{"formula": "N on O's site near the interface of amorphous Al2O3 on amorphous InGa3Zn2O8", "case": "0.2 Å into the amorphous InGa3Zn2O8 from interface 1", "xc": "HSE06", "remark": "one site in one model; shallow levels aren't counted; a nearby site is lower; a lower state of another sort isn't counted; includes a wider rearrangement of the stack; a more oxidized form may be more stable", "stable charge with the Fermi level at the VBM of amorphous InGa3Zn2O8 [e]": 5, "stable charge with the Fermi level at the CBM of amorphous InGa3Zn2O8 [e]": -1}